DFT results

| Crystal | Symmetry | Case | Method | Remark | Result |
|---|---|---|---|---|---|
| MnRh6Cd4In | Amm2 | - | DFT (PBEsol) | - | total magnetic moment per atom 0.31 μB/atom |
| CuAlSe2(11-20) | R3m | 11.9 Å film | HSE06 hybrid DFT | - | conduction band minimum below the vacuum level 4.06 eV |
| Ba2TiNbO6 | Fm-3m | neutral Ba interstitial, 30-atom cell | r2SCAN meta-GGA | - | largest displacement of a host atom 0.748 Å |
| RhPt2ZnO6 | Cmmm | Cu incorporated on the Pt sublattice (CuPt), 1 in 6 | r2SCAN meta-GGA | doubtful: the k-mesh, or the interpolation on it, may be too coarse | total magnetic moment per cell 4.405 μB; maximum atom-resolved spin moment 0.874 μB |
| BaZnGa | P-6m2 | neutral interstitial Zn (Zn_i), 24-atom cell, from the pure elements | WC | doubtful: it includes the strain energy of another functional's geometry | formation enthalpy 0.26 eV |
| YScAg4 | Cmmm | neutral Sc antisite on the Ag site (ScAg) (next to 5 Ag, 3 Sc and 2 Y), 36-atom cell, from the pure elements | SG4 | doubtful: it includes the strain energy of another functional's geometry | formation enthalpy 1.06 eV |
| SnAu | Pm-3m | - | DFT (PBEsol) | - | electronic DOS in a window of about ±0.2 eV centered on the Fermi energy 0.416 states/eV per atom; mean Fermi velocity ⟨v_F⟩ 12.90 10⁵ m/s |
| Mo2S3Te | Pmm2 | In incorporated on the Mo sublattice (InMo) (site 4 of 4), 1 in 8 | r²SCAN+rVV10 | - | substitution energy E_sub 4.43 eV |